DFT results

1. amorphous phase of InGaZnO₄ (3 K/ps quench), Zn atom (bonded to 4 O; 3.31 Å from the defect) at an O vacancy holding one H (charge -1; as H on metal; the missing O was bonded to 1 In, 1 Ga and 2 Zn; nearest metals Zn at 1.6 Å, Zn at 1.9 Å, Ga at 2.2 Å, In at 2.6 Å and Ga at 3.0 Å): DFT-r2SCAN (remark: such values missed their lab check; a learned potential made the glass; metals trap two of the electrons, and in HSE06 such forms are almost never as stable as charge +1; the sign means little, as η is near 1) QCC C_Q for Zn-67 25.1 MHz, EFG asymmetry parameter η 0.91
2. amorphous 1:1:4 indium-gallium-zinc oxide, Zn atom (bonded to 5 O at 1.99 to 2.23 Å), defect-free, quenched sample 1: LAK on r²SCAN geometries (remark: such values missed their lab check; a learned potential made the glass) QCC C_Q for Zn-67 -14.3 MHz
3. amorphous 2:1:2 indium-gallium-zinc oxide, Zn atom (bonded to 4 O; 3.81 Å from the defect) at an O vacancy holding one H (charge -1; as H on metal; the missing O was bonded to 2 Ga and 1 Zn; nearest metals Zn at 1.7 Å, Ga at 1.8 Å, Ga at 2.6 Å, Zn at 2.9 Å and In at 3.2 Å): LAK on r²SCAN geometries (remark: such values missed their lab check; a learned potential made the glass; it may ionize in a larger cell; metals trap two of the electrons, and in HSE06 such forms are almost never as stable as charge +1; includes a lasting rearrangement of the glass) QCC C_Q for Zn-67 -31.2 MHz
4. amorphous 1:3:6 indium-gallium-zinc oxide, Zn atom (bonded to 4 O; 2.46 Å from the defect) at interstitial H (charge -1; as a hydroxyl; nearest metals Ga at 2.4 Å, Zn at 2.5 Å, Zn at 2.6 Å, Zn at 2.7 Å and Ga at 2.9 Å): LAK on r²SCAN geometries (remark: such values missed their lab check; a learned potential made the glass; metals trap two of the electrons, and in HSE06 such forms are almost never as stable as charge +1; includes a lasting rearrangement of the glass) QCC C_Q for Zn-67 21.1 MHz
5. amorphous indium-zinc oxide (1:1 In:Zn), Zn atom (bonded to 4 O; 2.87 Å from the defect) at an O vacancy (charge +2; the missing O was bonded to 2 In and 1 Zn; nearest metals In at 2.1 Å, Zn at 2.2 Å, In at 2.3 Å, Zn at 2.9 Å and In at 2.9 Å): HSE06 on r²SCAN geometries (remark: such values missed their lab check; a learned potential made the glass) QCC C_Q for Zn-67 17.9 MHz
6. amorphous 5:1:6 indium-gallium-zinc oxide, Zn atom (neighbours O at 1.92, 1.94, 1.97 and 2.03 Å; nearest metal Zn at 2.89 Å; 2.39 Å from the defect) at interstitial H (charge +1; as a hydroxyl; nearest metals Zn at 2.4 Å, Zn at 2.6 Å, In at 2.7 Å, In at 2.9 Å and Zn at 3.0 Å): LAK on r²SCAN geometries (remark: such values missed their lab check; a learned potential made the glass) QCC C_Q for Zn-67 13.5 MHz, EFG asymmetry parameter η 0.75
7. amorphous gallium-zinc oxide (1:5 Ga:Zn), Zn atom (bonded to 4 O; 3.88 Å from the defect) (the higher in coupling of 2 such) at an O vacancy holding one H (charge -1; as H on metal; the missing O was bonded to 4 Zn; nearest metals Zn at 1.8 Å, Zn at 1.8 Å, Zn at 2.2 Å, Zn at 2.7 Å and Zn at 3.3 Å): DFT-r2SCAN (remark: such values missed their lab check; a learned potential made the glass; metals trap two of the electrons, and in HSE06 such forms are almost never as stable as charge +1) QCC C_Q for Zn-67 10.5 MHz, EFG asymmetry parameter η 0.75
8. amorphous indium-zinc oxide (1:3 In:Zn), Zn atom (bonded to 4 O; 2.99 Å from the defect) at an O vacancy holding two H (charge +2; as one H on metal and a hydroxyl; the missing O was bonded to 1 In and 3 Zn; nearest metals Zn at 1.9 Å, Zn at 1.9 Å, In at 2.4 Å, Zn at 2.5 Å and Zn at 3.0 Å): LAK on r²SCAN geometries (remark: such values missed their lab check; a learned potential made the glass) QCC C_Q for Zn-67 -21.7 MHz
9. amorphous In-Ga-Zn oxide (In:Ga:Zn = 5:1:3), Zn atom (bonded to 4 O; 3.93 Å from the defect) at interstitial H (charge -1; as H on metal; nearest metals Zn at 1.7 Å, In at 1.7 Å, Zn at 2.5 Å, In at 3.1 Å and In at 3.3 Å): DFT-r2SCAN (remark: such values missed their lab check; a learned potential made the glass; usually not the lowest form at this charge) QCC C_Q for Zn-67 -24.1 MHz, EFG asymmetry parameter η 0.78
10. amorphous gallium-zinc oxide (2:1 Ga:Zn), Zn atom (bonded to 5 O; 3.66 Å from the defect) at interstitial H (charge -1; as a hydroxyl; nearest metals Zn at 2.6 Å, Zn at 2.6 Å, Zn at 2.6 Å, Zn at 2.7 Å and Zn at 2.7 Å): HSE06 on r²SCAN geometries (remark: such values missed their lab check; a learned potential made the glass; metals trap two of the electrons, and in HSE06 such forms are almost never as stable as charge +1; includes a lasting rearrangement of the glass) QCC C_Q for Zn-67 25.7 MHz
11. amorphous 3:1:1 indium-gallium-zinc oxide, Zn atom (bonded to 4 O; 2.80 Å from the defect) at interstitial H (charge -1; as a hydroxyl; nearest metals Ga at 2.4 Å, Zn at 2.7 Å, Ga at 2.8 Å, Zn at 2.8 Å and Zn at 3.0 Å): LAK on r²SCAN geometries (remark: such values missed their lab check; a learned potential made the glass; it may ionize in a larger cell; metals trap two of the electrons, and in HSE06 such forms are almost never as stable as charge +1; includes a lasting rearrangement of the glass) QCC C_Q for Zn-67 -26.3 MHz
12. amorphous In-Ga-Zn oxide (In:Ga:Zn = 1:3:2), Zn atom (bonded to 4 O; 2.86 Å from the defect) at an O vacancy holding two H (charge +2; as one H on metal and a hydroxyl; the missing O was bonded to 2 Ga and 1 Zn; nearest metals Ga at 1.9 Å, Ga at 2.0 Å, Zn at 2.9 Å, Ga at 3.3 Å and Ga at 3.3 Å): HSE06 on r²SCAN geometries (remark: such values missed their lab check; a learned potential made the glass) QCC C_Q for Zn-67 34.5 MHz
13. amorphous 1:1:2 indium-gallium-zinc oxide, Zn atom (bonded to 5 O; to 4 O without the defect; 2.51 Å from the defect) at interstitial H (charge +1; as a hydroxyl; nearest metals In at 2.5 Å, Zn at 2.5 Å, Zn at 2.5 Å, Ga at 2.9 Å and In at 3.2 Å): HSE06 on r²SCAN geometries (remark: such values missed their lab check; a learned potential made the glass) QCC C_Q for Zn-67 -20.1 MHz
14. amorphous 2:2:1 indium-gallium-zinc oxide, Zn atom (bonded to 5 O at 2.02 to 2.24 Å), defect-free, quenched sample 1: LAK on r²SCAN geometries (remark: such values missed their lab check; a learned potential made the glass) QCC C_Q for Zn-67 10.7 MHz
15. amorphous In-Ga-Zn oxide (In:Ga:Zn = 2:1:1), Zn atom (neighbours O at 1.95, 2.03 and 2.05 Å; H at 1.65 Å; nearest metal Zn at 2.97 Å; 1.65 Å from the defect) at an O vacancy holding one H (charge +1; as H on metal; the missing O was bonded to 1 In, 1 Ga and 1 Zn; nearest metals Zn at 1.7 Å, In at 2.1 Å, Ga at 2.5 Å, Ga at 3.0 Å and Zn at 3.6 Å): HSE06 on r²SCAN geometries (remark: such values missed their lab check; a learned potential made the glass; includes a lasting rearrangement of the glass) QCC C_Q for Zn-67 20.3 MHz, EFG asymmetry parameter η 0.25
16. amorphous 4:2:3 indium-gallium-zinc oxide, Zn atom (bonded to 4 O; to 5 O without the defect; 2.93 Å from the defect) at an O vacancy holding one H (charge -1; as H on metal; the missing O was bonded to 1 In, 1 Ga and 2 Zn; nearest metals Ga at 1.7 Å, Zn at 2.1 Å, In at 2.5 Å, Zn at 2.9 Å and Zn at 3.5 Å): LAK on r²SCAN geometries (remark: such values missed their lab check; a learned potential made the glass; it may ionize in a larger cell; metals trap two of the electrons, and in HSE06 such forms are almost never as stable as charge +1; the sign means little, as η is near 1) QCC C_Q for Zn-67 20.4 MHz